## CsBeBr2Cl in Cmc21, no. 36
HSE06 hybrid DFT results
remark: doubtful: it includes the strain energy of another functional's geometry
energy of mixing from CsBeCl3 and CsBeBr3 in the Cmc21 structure: 0.429 meV/atom